First-principles data

At the optB88-vdW//rev-vdW-DF2 level, splitting of chemisorbed MoF5 into adsorbed MoF4 and a fluorine adatom on Si-terminated Mo5Si3(110) (remark: this method puts whole depositions too far uphill) shows a reaction energy E_rxn, non-interacting separate adsorbates of -0.16 eV.
At the r²SCAN+rVV10 level, Ni adatom on freestanding h-BN monolayer with a one-ring, six-atom pore, 6 rim atoms each bonded to one H (remark: this method missed its lab check; the atom pulls one of the sheet's from its place) shows an Eb at the lowest-energy site, relative to the free atom (positive = bound) of 1.56 eV, a ΔETS for atom permeation, referenced to the gas-phase atom of -0.91 eV, an energy relative to bulk Ni at its deepest site of 3.28 eV, an energy of the penetration transition state referenced to bulk Ni of 3.94 eV, an energy at the most stable site relative to an adatom on the pristine sheet of -0.91 eV and an energy of the penetration transition state referenced to the adatom on the pristine sheet of -0.25 eV.
According to ωB97X-D3(BJ), gaseous RuI2(CO)4⁺ (doublet, rearranged, cation of: tetracarbonyldiiodoruthenium) has a vibrational zero-point energy of 0.990 eV.
According to DFT (r2SCAN), a Zn atom (with a share of the trapped electrons; neighbours O at 1.94, 2.03 and 2.20 Å; nearest metal Ga at 2.57 Å; 1.75 Å from the defect) at an O vacancy (charge 0; the missing O was bonded to 2 Ga and 2 Zn; nearest metals Zn at 1.7 Å, Ga at 1.8 Å, Ga at 1.8 Å, Zn at 2.6 Å and Zn at 3.1 Å) in Ga-Zn-O in the amorphous phase (Ga:Zn at. ratio 1:1) (remark: a learned potential made the glass) has a Δns in the atomic sphere relative to the same atom without the defect of 0.06.
According to ωB97M-V/SMD//B3LYP-D4, the aqueous cleavage of the Si-F bond of Si(OH)3-F by HO2⁻ (keeping its O-O bond) (3 further explicit waters, etchant at 1 mol/L, associative path) (remark: this method missed its lab check) has a Gibbs free energy barrier at 25 °C (largest rise from the reactants or any preceding minimum) of 31.0 kJ mol⁻¹ and a decadic logarithm of the Eyring–Polanyi rate per bond in s⁻¹ at 25 °C with etchant at 1 mol dm⁻³ of 7.4.
At the rev-vdW-DF2 level, MoOI4 adspecies on the Si termination of Mo3Si(110) shows a longest Mo-I bond length in the adsorbate of 2.92 Å and a molybdenum–oxygen bond length in the adsorbate of 2.13 Å.
At the transition-state theory on rev-vdW-DF2//r²SCAN+rVV10 level, the reaction C8H11O2Si* + H* → C6H6 + C2H6O2Si* at a full inhibitor layer of trimethoxy(phenyl)silane (bound by SiPh(OMe)3 + H* → SiC8H11O2* + CH4O; 2.1 per nm²) on amorphous SiO2 with 4.1 OH per nm² (1.45 nm² cell) (remark: r2SCAN+rVV10 missed its lab check on layers' densities and losses; one patch of a glass that a learned potential made; the slab has a lower form) shows a log₁₀ of the net reaction rate per surface site (s⁻¹) at 150 °C, side reactions ignored of -7.3, a log₁₀ of the net reaction rate per surface site (s⁻¹) at 250 °C, side reactions ignored of -3.5, a log₁₀ of the net reaction rate per surface site (s⁻¹) at 350 °C, side reactions ignored of -1.0 and a log₁₀ of the net reaction rate per surface site (s⁻¹) at 450 °C, side reactions ignored of 0.9.
At the DFT (r2SCAN) level, fluorine substituting for oxygen in amorphous indium gallium zinc oxide (In:Ga:Zn = 2:1:2) (Q = +1, fluoride ion, CN = 3, r(Zn–F) = 1.92 Å, r(In–F) = 2.26/2.39 Å) (remark: a learned potential made the glass) shows a highest harmonic wavenumber of the defect with the host atoms frozen of 435 cm-1 and a Bader charge on that F atom of -0.79 e.
According to rev-vdW-DF2, the reaction Ta(N(CH3)2)2* → Ta(N(CH3)2)* + N(CH3)2* on Si-terminated TaSi2(10-12) (remark: this method puts whole depositions too far uphill) has a reaction energy E_rxn, non-interacting separate adsorbates of -0.07 eV.
According to RPBE//rev-vdW-DF2, O-precovered Mo(110) (15.2 O per nm²) with adsorbed OH (1.12 nm² surface supercell) (remark: the same calculation in rev-vdW-DF2 missed its lab check on clean surfaces; the surface itself rearranges) has a formation energy (reference species: H2O(g), H2(g)) of 0.17 eV and a change in adsorption energy relative to the clean surface (positive = weaker binding) of 1.05 eV.
According to HSE06 on r²SCAN geometries, a Zn atom (bonded to 4 O; 2.41 Å from the defect) at interstitial H (charge +1; as a hydroxyl; nearest metals Zn at 2.2 Å, Zn at 2.4 Å, Zn at 2.4 Å, Ga at 2.6 Å and Zn at 2.8 Å) in amorphous In-Ga-Zn oxide (In:Ga:Zn = 1:3:6) (remark: such values missed their lab check; a learned potential made the glass; includes a lasting rearrangement of the glass) has a ⁶⁷Zn quadrupolar coupling constant C_Q of 15.6 MHz.
At the transition-state theory on PBEsol level, a single Cu adatom on the Ru_0.75Bi_0.25 top layer of Ru(0001) (remark: not checked against measurements; the clean slab's structure differs between functionals; the added element's arrangement is assumed) shows a hopping rate per path in the easiest direction at 25 °C of 27 s⁻¹, a hopping rate per path in the easiest direction at 100 °C of 4900 s⁻¹, a hopping rate per path in the easiest direction at 250 °C of 1.8e+06 s⁻¹ and a hopping rate per path in the easiest direction at 400 °C of 4.7e+07 s⁻¹.
According to PBE0-D3(BJ) on r²SCAN+rVV10 geometries, the reaction Si-H + HF → Si-F + H2 of one molecule with one Si-H bond in hydrogenated amorphous silicon nitride (SiN:H) with 20% H (modelled as Si44N62H26) (at one 1.47 Å bond picked as typical, with the attacked Si bonded to H at 1.47, N at 1.74, N at 1.75 and N at 1.77 Å, and the leaving H to 1 Si) (remark: the same calculation in r2SCAN+rVV10 missed its lab check on reaction energies; the glass is a bond-switching model) has a reaction energy E_rxn (w.r.t. the isolated molecule and bare glass, by-product outgassed, negative if downhill) of -1.26 eV.
According to scalar-relativistic ωB97M-V, a pair of neutral Na and Pb atoms in vacuum (lowest-lying state found, measured from the free-atom dissociation limit) (remark: not checked against measurements) has an interatomic potential energy U(r) at r = 0.6 Å of 770.2 eV, an interatomic potential energy U(r) at r = 0.7 Å of 459.3 eV and an interatomic potential energy U(r) at r = 0.8 Å of 288.8 eV.
At the r²SCAN+rVV10 level, a 3-layer stack of α-In2Se3 (fourfold side down) in AbBcA BaAcB AbBcA stacking (site order: bottom to top, uppercase = anion) (remark: not checked against measurements; rough, as the gap is nearly or fully closed) shows a mean electrostatic potential at the atomic positions in layer 2 referenced to that in layer 1 (bottom layer counted first) of -857.1 mV, an areal density of electrons transferred upward from layer 1 to layer 2 of -11.90 ×10¹² cm⁻², a mean electrostatic potential at the atomic positions in layer 3 referenced to that in layer 2 (bottom layer counted first) of -833.4 mV and an areal density of electrons transferred upward from layer 2 to layer 3 of -12.63 ×10¹² cm⁻².
At the r²SCAN ΔSCF level, a random atom in amorphous Ga-Zn oxide (Ga:Zn = 2:1) (defect-free) (remark: not checked against measurements; a learned potential made the glass) shows a mean Ga 2p core-level binding-energy shift over 4 sites (relative to the Ga mean in the defect-free film) of -0.16 eV, a Ga 2p core-level binding energy shift relative to the Ga average in the defect-free film (minimum over 4 sites) of -0.49 eV, a highest Ga 2p core-level shift among 4 sites, relative to the mean Ga 2p binding energy of the defect-free film of 0.27 eV, a 1σ width of the Ga 2p core-level shift (CLS) distribution for 4 sites of 0.31 eV, a mean O 1s core-level binding-energy shift over 16 sites (relative to the O mean in the defect-free film) of -0.09 eV and an O 1s core-level binding energy shift relative to the O average in the defect-free film (minimum over 16 sites) of -0.77 eV.